Relaxed structures from a DFT study of these cases:
- solid Fe(C5H6ClO2)3 (C5H6ClO2 has SMILES CC(=O)C(Cl)=C(C)[O-]); molecular crystal
- gaseous Fe(C5H6ClO2)3 (C5H6ClO2 has SMILES CC(=O)C(Cl)=C(C)[O-])

They can include metastable forms, forms that only their symmetry keeps from distorting, and reference structures, such as a clean host or a free molecule. Many lattices were held, and may come from another functional.

The crystal (Fe(C5H6ClO2)3, net moment 10 μB), relaxed in rev-vdW-DF2 with the lattice free:
{"group": "C2/c", "cell": {"a": 15.815, "b": 9.286, "c": 12.614, "beta": 98.48}, "sites": [["C", "4e", 0, 0.3512, 0.75], ["C", "8f", 0.03, 0.4217, 0.8475], ["C", "8f", 0.0571, 0.3362, 0.9474], ["C", "8f", 0.1222, 0.1101, 0.4101], ["C", "8f", 0.1355, 0.033, 0.516], ["C", "8f", 0.1863, 0.2089, 0.2548], ["C", "8f", 0.1926, 0.1429, 0.3567], ["C", "8f", 0.2361, 0.2747, 0.8002], ["Cl", "4e", 0, 0.1627, 0.75], ["Cl", "8f", 0.2055, 0.4075, 0.5807], ["Fe", "4e", 0, 0.2794, 0.25], ["H", "8f", 0.0041, 0.2695, 0.9676], ["H", "8f", 0.0739, 0.0039, 0.5403], ["H", "8f", 0.0784, 0.4077, 0.015], ["H", "8f", 0.1088, 0.261, 0.9359], ["H", "8f", 0.1712, 0.1036, 0.5774], ["H", "8f", 0.1749, 0.0642, 0.0126], ["H", "8f", 0.1878, 0.2046, 0.7538], ["H", "8f", 0.2048, 0.3798, 0.8074], ["H", "8f", 0.2442, 0.273, 0.1204], ["O", "8f", 0.036, 0.4406, 0.3548], ["O", "8f", 0.0452, 0.1432, 0.3709], ["O", "8f", 0.1153, 0.2553, 0.204]]}

A free molecule (15 C, 3 Cl, 1 Fe, 18 H and 6 O atoms, net moment 5 μB), relaxed in rev-vdW-DF2:
43
pbc="F F F"
H -2.111 -1.554 4.816
H -1.281 -2.676 3.676
H -3.014 -2.249 3.467
H -2.245 3.703 1.713
H -2.835 3.225 3.347
H -3.773 2.778 1.919
H 2.642 2.621 -3.026
H 0.909 2.18 -3.259
H 2.224 1.009 -3.612
H 4.045 0.073 2.316
H 4.726 -0.664 0.828
H 4.973 1.059 1.126
H -3.673 0.047 -1.803
H -3.363 -1.36 -2.888
H -2.735 0.233 -3.323
H 2.294 -3.048 -1.492
H 2.042 -2.235 -3.072
H 1.065 -3.649 -2.666
Cl -3.786 0.566 3.861
Cl 4.472 0.897 -1.681
Cl -0.778 -1.905 -3.959
O -0.559 -0.897 2.172
O -0.933 1.671 1.403
O 0.626 1.298 -1.002
O 1.888 0.445 1.24
O -1.633 -0.256 -0.498
O 0.773 -1.504 -0.374
C -2.351 0.477 2.865
C 2.945 0.878 -0.826
C -0.611 -1.414 -2.286
C -1.611 -0.729 2.884
C -1.965 1.642 2.163
C 1.792 1.311 -1.528
C 2.962 0.524 0.542
C -1.681 -0.697 -1.7
C 0.538 -1.85 -1.585
C -2.022 -1.874 3.767
C -2.746 2.92 2.293
C 1.894 1.819 -2.94
C 4.254 0.236 1.253
C -2.946 -0.432 -2.469
C 1.545 -2.757 -2.237
Fe 0.041 0.139 0.577

A free molecule (15 C, 3 Cl, 1 Fe, 18 H and 6 O atoms, net moment 5 μB), relaxed in rev-vdW-DF2:
43
pbc="F F F"
H -2.413 2.835 3.543
H -1.561 2.003 4.845
H -2.644 1.065 3.753
H 3.472 2.749 1.458
H 3.026 3.276 3.122
H 2.388 4.157 1.731
H 1.116 -2.241 -3.592
H 2.793 -2.419 -3.069
H 2.119 -0.772 -3.354
H 1.735 -4.728 1.247
H 0.691 -3.88 2.447
H -0.018 -4.719 1.027
H -0.52 3.593 -1.951
H -1.928 3.065 -2.947
H -0.291 2.627 -3.447
H -2.8 -2.702 -1.275
H -2.117 -2.404 -2.907
H -3.621 -1.604 -2.446
Cl 0.304 3.916 3.786
Cl 1.375 -4.388 -1.567
Cl -2.198 0.395 -3.897
O -0.867 0.537 2.169
O 1.6 1.2 1.265
O 1.312 -0.493 -1.068
O 0.731 -1.746 1.265
O -0.489 1.583 -0.566
O -1.415 -0.951 -0.292
C 0.328 2.477 2.791
C 1.2 -2.836 -0.776
C -1.601 0.356 -2.251
C -0.784 1.604 2.871
C 1.49 2.226 2.026
C 1.45 -1.672 -1.546
C 0.916 -2.832 0.609
C -0.996 1.529 -1.741
C -1.849 -0.81 -1.489
C -1.921 1.887 3.812
C 2.671 3.153 2.087
C 1.904 -1.778 -2.976
C 0.832 -4.115 1.386
C -0.934 2.785 -2.565
C -2.652 -1.949 -2.057
Fe 0.168 0.02 0.541
